DFT results

| Compound | Space group | System | Functional | Remark | Result |
|---|---|---|---|---|---|
| Cs2Tl3Br5 | C2/m, monoclinic | S at the Br position (next to 2 Tl), substituted fraction x = 1/15 | DD-r2SCANH | - | calculated gap between filled and empty levels 2.669 eV; net spin moment of the cell 1 μB; largest spin moment on one atom 0.362 μB |
| CrPtNi3(100) slab | C2/m, monoclinic | film thickness 6.3 Å | HISS | doubtful | density of states within about 0.2 eV of the Fermi level 0.556 states/eV per atom |
| TaMoN | P4/nmm | Mn substituting for Ta, 1 in 8 | WC | - | density of states within about 0.4 eV of the Fermi level 0.328 states/eV per atom; spin polarisation near the Fermi level 12.19 %; net spin moment of the cell 3.917 μB; largest spin moment on one atom 3.641 μB |
| PtPdSi | Pm | Cu substituting for Pt (site 1 of 3), 1 in 12 | HSE06 | - | density of states within about 0.4 eV of the Fermi level 0.137 states/eV per atom |
| Lu2ZrO5 | Cmcm | (001) surface, 16.1 Å film | r2SCAN+D3(BJ) | - | surface energy 1.67 J/m² |
| Ca2Al2Se5 | P-3m1, trigonal | neutral Ca vacancy, 36-atom host supercell | rev-vdW-DF2 | doubtful | net spin moment of the cell 0.218 μB; largest spin moment on one atom 0.071 μB |
| NpAsSe | P4/nmm, tetragonal | neutral As vacancy, 24-atom host supercell | HSE06 | - | largest spin moment on one atom 3.582 μB |
| NiCuAl(001) slab | Cmcm, orthorhombic | film thickness 9.5 Å | PET-OMat-S (machine-learned potential) | - | surface energy 1.80 J/m² |
| SrAg2GeS4 | I222 | (001) surface, 7.6 Å film | mBEEF | - | ionization potential 5.77 eV |
| SrPdSb | I41md, tetragonal | Na at the Sr position, substituted fraction x = 1/10 | PBEsol | - | substitution energy 1.93 eV |
| Ti2Ni(010) slab | Cmcm, orthorhombic | film thickness 8.6 Å | PBEsol | - | surface energy 2.35 J/m² |
| Sc2Te | P4/nmm, tetragonal | - | PET-MAD-S 1.6 (machine-learned potential) | - | volume 26.3 Å³ per atom |
| Zr2I5Br | Amm2 | - | HSE06+D3(BJ) | doubtful: it includes the strain energy of another functional's geometry | energy of formation -1.48 eV per atom |
| ordered Cd0.75Zn0.25Te | Pmc21, orthorhombic | neutral interstitial Cu, 32-atom host supercell | PBEsol | - | calculated widest gap near the Fermi level 0.611 eV; calculated gap between filled and empty levels 0.000 eV |
| BaIrO3 | C2/c, monoclinic | - | PBEsol | - | density of states within about 0.4 eV of the Fermi level 0.596 states/eV per atom |
| K2RuCl4Br2 | I4/mmm, tetragonal | - | r2SCAN | - | lattice constant a 7.000 Å; lattice constant c 10.12 Å; density 3.220 g/cm³; mean distance to the nearest neighbour 2.627 Å; shortest distance between two atoms 2.331 Å |
| Pb2HgS2I2 | C2/m | - | HSE06 | - | calculated band gap 2.94 eV |
| YPdTl | P31m | - | rev-vdW-DF2 | - | density of states within about 0.4 eV of the Fermi level 0.619 states/eV per atom |
| RbCrSe2 | R-3m | (11-20) surface, 5.7 Å film | PBEsol | doubtful | work function 3.13 eV |
| Hf6VAs2 | P-62m, hexagonal | - | PBEsol | - | lowest optical phonon at the zone centre (negative if imaginary) 87.53 cm⁻¹ |
| Ir4Mg3Si | Fmmm, orthorhombic | - | LDA | - | calculated band gap 0.00 eV |
| HfNb3CN2(010) slab | Imm2, orthorhombic | film thickness 11.1 Å | r2SCAN+rVV10 | - | surface energy 2.05 J/m² |
| NbO-type WN | - | - | r2SCAN | - | density of states within about 0.4 eV of the Fermi level 0.254 states/eV per atom |
| Ba2PtNi | R3m, rhombohedral | neutral interstitial H, supercell size: 28 atoms, reference: pure elements | r2SCAN+rVV10 | doubtful: it includes the strain energy of another functional's geometry | defect formation energy -0.56 eV |
| InAl2P3 | P3m1, trigonal | Ge at the Al position (site 4 of 4), substituted fraction x = 1/16 | r2SCAN | - | lattice constant a 3.970 Å; lattice constant c 19.57 Å; mean distance from the doped site to its 4 nearest neighbours 2.439 Å; change in volume per atom 0.224 % |
| MgBi4O8 | P1, triclinic | As at the Bi position (site 3 of 4), substituted fraction x = 1/8 | GW (G0W0@r2SCAN) | - | calculated gap between filled and empty levels 2.041 eV |
| CrRhNi6 | P-6m2, hexagonal | Pd at the Ni position (site 1 of 2), substituted fraction x = 1/18 | PBEsol | - | density of states within about 0.4 eV of the Fermi level 1.696 states/eV per atom; spin polarisation near the Fermi level 14.37 %; net spin moment of the cell 9.186 μB; largest spin moment on one atom 1.905 μB |
| HfPd5Cu2 | C2/m, monoclinic | neutral Hf vacancy, supercell size: 32 atoms, reference: pure elements | r2SCAN | - | defect formation energy 4.88 eV |
| Ru5Ir | P-62m, hexagonal | neutral Ru vacancy (next to 2 Ir and 10 Ru), 36-atom simulation cell, Ir-rich chemical potentials | PET-MAD-S 1.6 (machine-learned potential) | - | defect formation energy 2.09 eV |
| Fe2Ni3 | C2/m, monoclinic | - | PBEsol | - | energy of formation -0.04 eV per atom |
| Cd3SSe2(10-10) slab | P63mc, hexagonal | film thickness 11.0 Å | Stillinger-Weber (force field) | - | surface energy 0.70 J/m² |
| TlCl(110) slab | Fm-3m, cubic | film thickness 11.2 Å | sX-LDA | doubtful: it includes the strain energy of another functional's geometry | surface energy 0.24 J/m² |